Computed values

Compound & Symmetry & Theory & Formation energy [eV/atom] \\
\hline
Cd3Al2Se6 & R3 & MACE-MPA-0 (machine-learned potential) & -0.71 \\